Simulation summary

Within r²SCAN, PtCo3Fe [P21/m] is found to have a net magnetic moment of 1.74 μB per atom.
Pt3Pd3Co2 [Fmmm] was studied in DFT-LDA (remark: not the ground state), where its net magnetic moment equals 0.00 μB per atom.